Simulation summary

PET-OMat-S (machine-learned potential) predicts that the neutral platinum vacancy (VPt) in H4PtSr2 (space group No. 139) (supercell size: 35 atoms, reference: pure elements) has a formation enthalpy of 2.05 eV.